First-principles data

formula	symmetry	system	theory	D(E) averaged from about 0.4 eV below to about 0.4 eV above EF [states/eV per atom]
Sn2GeSi9	P3m1	+2.4% uniaxial strain along [0001], other dimensions held	LDA	0.138